First-principles data

tungsten ditelluride (WTe₂), two-dimensional (2D) nanosheet
functional: PET-OMat-S (machine-learned potential)
remark: doubtful: it includes the strain energy of another functional's geometry
formation enthalpy: -0.08 eV atom⁻¹

C₄HfY (Pmmm, No. 47)
functional: PBE
remark: doubtful: it includes the strain energy of another functional's geometry
formation enthalpy: 0.26 eV atom⁻¹

TaVC2 (Imm2)
functional: revPBE
remark: doubtful: it includes the strain energy of another functional's geometry
formation enthalpy: -0.15 eV atom⁻¹

gallium selenide (GaSe), two-dimensional (2D) nanosheet
functional: PBE+D3(BJ)
formation enthalpy: -0.50 eV atom⁻¹